First-principles data

Crystal & Symmetry & Case & Functional & Remark & Result & lab value \\
\hline
HfTaSe4 & C2/m & sheet, 2 layers & LDA & - & theoretical bandgap energy 0.0 eV & - \\
(001) rock-salt LuBi surface & - & 6.2 Å thick & MACE-MPA-0 (machine-learned potential) & - & surface formation energy 0.4 J/m2 & - \\
ordered W$_{0.5}$Mo$_{0.5}$O$_2$ & - & two-dimensional (2D) nanosheet & PBEsol & - & E$_{vac}$ − E$_{CBM}$ 5.3 eV & - \\
(100) orthorhombic Nb$_2$CN surface & Imm2 & 4.5 Å thick & PBE & - & DOS near E$_F$ (about ±0.2 eV) 0.731 states/eV per atom & - \\
BiSb$_3$Se$_4$Te$_2$ & - & $\mathrm{v_{Sb}}^{0}$ (site 3 of 3) in a sheet, cell size N$_{atoms}$ = 20 & PBEsol & doubtful & E$_{vac}$ − E$_F$ 5.6 eV & - \\
monoclinic In$_5$GaPSb$_4$As & Cm & - & PBE & - & theoretical density 5.287 g cm⁻³; average distance from each atom to its closest neighbor 2.688 angstrom; lattice constant a 14.87 angstrom; b lattice parameter 4.513 angstrom; length of lattice vector c 12.79 angstrom; lattice angle β of the conventional cell 115.1 deg & - \\
Cu2ICl & P-4m2 & - & WC & - & theoretical bandgap energy 0.7 eV & - \\
(110) cubic NbRu$_2$Ti surface & Fm-3m & 8.7 Å thick & PBEsol & - & surface formation energy 2.4 J/m2 & - \\
Rh & - & (111)-oriented film, ~11 Å thick, outermost Rh replaced by Ir & PBE & - & E$_{vac}$ − E$_F$ 5.5 eV & - \\
trigonal Mo$_3$CrN$_4$ & P-3m1 & - & PBEsol & - & incompressibility 379 GPa & - \\
(001) α-cristobalite SiO$_2$ surface & - & 5.3 Å thick & PBEsol & - & E$_{vac}$ − E$_{CBM}$ 4.6 eV & SiO2 (phase not stated): electron affinity 0.9 eV \\
(010) orthorhombic WMoGeSi$_3$ surface & Amm2 & 9.1 Å thick & r²SCAN & - & DOS near E$_F$ (about ±0.2 eV) 0.416 states/eV per atom & - \\
monoclinic W$_2$Pt$_4$NiSi$_5$ & Pm & - & PBEsol & - & theoretical bandgap energy 0.0 eV & - \\
(110) zinc-blende Sn$_{0.5}$Ge$_{0.5}$ surface & - & H-passivated thin film, t = 10.8 Å & PBE & - & ionization potential (IP) 4.5 eV & - \\
Ga3Al2As5 & Cm & Hg substituting for Ga (site 2 of 2), 1 in 9 & WC & - & theoretical largest eigenvalue gap in the neighborhood of the Fermi level 0.517 eV; theoretical HOMO-LUMO gap 0.000 eV & Al0.40Ga0.60As (alloy, F-43m): band gap 1.92 eV (film, 296 K, band-edge photoluminescence peak energy, composition by AES) \\
orthorhombic TiSnS$_4$ & Imma & - & PBE & - & V/N 22 Å^3/atom & - \\
monoclinic ordered Ge$_{0.2}$Si$_{0.8}$ & Cm & $\mathrm{Si_{i}}^{0}$, cell size N$_{atoms}$ = 30 & PBE & - & maximum host-atom displacement 0.142 angstrom & - \\
(110) InP surface & - & 4.2 Å thick & PBE & - & theoretical lowest direct band-gap energy E$_{dir}$ 1.833 eV & bulk InP (zincblende, F-43m): band gap 1.29 eV (300 K) \\
monoclinic ordered Sb$_2$Se$_{0.5}$Te$_{2.5}$ & Cm & two-dimensional (2D) nanosheet, 1 ML & PBE+D3(BJ) & - & energy of cleavage 0.5 J/m2 & - \\
MgZnW2O8 & P2 & Ta substituting for W (site 2 of 2), 1 in 4 & PBE & - & cell spin magnetic moment 1 μB; maximum atom-resolved spin moment 0.108 μB & - \\
orthorhombic ZrSnHf$_2$Si$_4$O$_{16}$ & Immm & - & optB86b-vdW & doubtful: it includes the strain energy of another functional's geometry & SnHfSi$_2$O$_8$–ZrHfSi$_2$O$_8$ mixing energy (Cmmm endmembers as reference) -0.364 meV atom⁻¹ & - \\
tetragonal LiBeAs & P4/nmm & $\mathrm{P_{As}}$, substitution level 1/8 & PBEsol & - & theoretical largest eigenvalue gap in the neighborhood of the Fermi level 0.936 eV; theoretical HOMO-LUMO gap 0.936 eV & - \\
tetragonal ordered Sn$_{2.5}$Ge$_{0.5}$C$_2$ & I-4 & - & PBE & - & V/N 19 Å^3/atom & - \\
SrAg$_2$ & - & (110)-oriented film, film thickness ~8 Å & PBE & - & DOS near E$_F$ (about ±0.2 eV) 0.491 states/eV per atom & - \\
Ge3SnSi2N8 & Pm & - & PBEsol+D3 & doubtful & hole effective mass (harmonic mean over directions) 8.751 mₑ & - \\
orthorhombic HfTiV$_2$O$_8$ & Immm & - & MACE-MPA-0 (machine-learned potential) & - & V/N 11 Å^3/atom & - \\
SrMg2As2 & P-3m1 & In substituting for Mg, under -3% of biaxial strain in the (0001) plane (on the ordered crystal's own axes), 25% In & r²SCAN & - & maximum atom-resolved spin moment 0.123 μB & - \\
(010) monoclinic PdPtTe$_2$ surface & P2$_1$/m & 8.0 Å thick & PBEsol & - & E$_{vac}$ − E$_F$ 4.6 eV & - \\
(010) monoclinic RhSi surface & P2$_1$/c & 4.6 Å thick & PBE & - & surface formation energy 1.5 J/m2 & - \\
(100) tetragonal Y$_2$ScInN$_4$ surface & I-4m2 & 9.6 Å thick & r²SCAN & - & surface formation energy 1.0 J/m2 & - \\
trigonal ordered Ge$_{0.0625}$Si$_{0.9375}$ & P3m1 & $\mathrm{v_{Si}}^{0}$ (site 13 of 15), 48-atom supercell, Ge-rich conditions & PBEsol & doubtful & formation enthalpy 3.2 eV & - \\
hexagonal BAs & P6$_3$/mmc & two-dimensional (2D) nanosheet, 2L & vdW-DF-cx & - & ionization potential (IP) 5.1 eV & - \\